1. orthorhombic AuSi (gold silicide) (space group Cmcm): r2SCAN lowest mode Grüneisen parameter among Γ-point phonons above 50 cm⁻¹ -0.59, mode Grüneisen parameter γi for the highest zone-centre optical mode 0.39, pressure coefficient of the highest zone-center phonon frequency 5.52 cm⁻¹ per GPa, ω_max(Γ) without LO-TO splitting 421 1/cm, pressure derivative of the highest Raman-active phonon frequency 5.52 cm⁻¹ per GPa, B (hydrostatic compression) 30 GPa